Crystal & System & Theory & Distance from Co to Si (the 3 nearest Si among the neighbors of Co and of its starting site) [Å] & Stretching force constant between Co and Si (the 3 nearest Si among the neighbors of Co and of its starting site) [eV/Å²] & Distance from Co to C (the nearest C among the neighbors of Co and of its starting site) [Å] & Stretching force constant between Co and C (the nearest C among the neighbors of Co and of its starting site) [eV/Å²] & Distance from Co to C (the 2nd to 3rd nearest C among the neighbors of Co and of its starting site) [Å] & Stretching force constant between Co and C (the 2nd to 3rd nearest C among the neighbors of Co and of its starting site) [eV/Å²] \\
\hline
4H-SiC & Co at the C position (Co_C), polytype 4H, site C(k), defect charge +1, Co off-site after relaxation, similar to interstitial + adjacent vacancy & r2SCAN meta-GGA & 2.07 & 13.6 & 2.20 & 3.0 & 2.21 & 2.7 \\